compound; system; method; remark; migration energy barrier in the [110] direction [eV]; Em in the plane, perpendicular to [110] [eV]; excess migration barrier over bulk for the easiest direction [eV]; migration barrier in the easiest direction minus the bulk's, plus the segregation energy [eV]
diffusion of the pair of substitutional C and a vacancy on Si sites along the coincidence interface of C54 TiSi2(001) with Si-terminated 3C-SiC(111); matched at 3:7 surface cells, rotated by 10.7°, SiC strained by 1.6% and 1%, with a the shortest axis and c the longest; DFT-r2SCAN; "this method missed its lab check; an idealized interface"; 2.35; 2.35; 1.01; -2.15